First-principles data

* TiTeHI in R3m: PET-OMat-S+D3(BJ) (machine-learned potential) bulk modulus 43 GPa
* Mo₅As₂P₃ in P-6m2, no. 187: PET-OMat-S (machine-learned potential) bulk modulus 197 GPa